First-principles data

Ni3PdCo2Fe2 (Pmm2, #25)
functional: EAM (force field)
lowest Γ-point phonon frequency excluding acoustic modes (imaginary reported as negative): 121.6 cm⁻¹

AlMn2B2 MAB phase (Cmmm, #65)
functional: PBEsol
net magnetic moment μ: 0.16 μ_B/atom

NbNa3S4 (P-43m, #215)
functional: r²SCAN
ΔE_f: -1.28 eV per atom

Cd2SeTe (P3m1)
functional: PBE0
calculated band-gap energy: 1.65 eV

NiPdFeMn (P4mm, #99), +3.38% shear, axes [100] and [001]
functional: SevenNet-0 (machine-learned potential)
strain energy per atom: 2.495 meV atom⁻¹
tangential stress: 1.859 GPa

AlN (F-43m, #216)
functional: PET-OMAD-S+D3(BJ) (machine-learned potential)
isotropic shear modulus μ (Hill approximation): 115.4 GPa
Hill-averaged Young's modulus: 290.7 GPa
elastic modulus C11: 289.1 GPa
elastic modulus C12: 157.4 GPa
elastic modulus C44: 168.0 GPa
Voigt-Reuss-Hill Poisson ratio ν_VRH: 0.259
experiment: AlN (P63mc): shear modulus = 130.8 GPa, Poisson's ratio = 0.25 (ceramic, 298 K); AlN (phase not stated): Young's modulus = 320 GPa (ceramic, density 3.0 g/cm3)

Ru4Mo (P-6m2, #187), -1% biaxial strain parallel to (0001)
functional: PBEsol
electronic DOS in a window of about ±0.2 eV centered on the Fermi energy: 0.933 states/eV per atom
strain energy per atom: 6.054 meV atom⁻¹
mean biaxial stress (tension positive): -6.926 GPa

AgNa2KO2 (I4mm, #107)
functional: MACE-MPA-0+D3(BJ) (machine-learned potential)
volume per atom: 18.2 Å3/atom

GeSiO4 (P21), -0.75% biaxial strain in the (001) plane
functional: PET-OMat-S+D3(BJ) (machine-learned potential)
strain energy per atom: 0.289 meV atom⁻¹
mean biaxial stress (tension positive): -0.445 GPa

RhCoBa3O6 (C2/c, #15)
functional: PBE+U
ΔE_f: -2.30 eV per atom

AlPtW6 (Pm-3, #200)
functional: r2SCAN+rVV10
electronic DOS in a window of about ±0.2 eV centered on the Fermi energy: 0.390 states/eV per atom

Mo2NbTi (Imm2, #44), +0.8% strain applied along the [100] axis
functional: SCAN
electronic DOS in a window of about ±0.2 eV centered on the Fermi energy: 0.807 states/eV per atom
mean Fermi velocity ⟨v_F⟩: 4.353 10⁵ m/s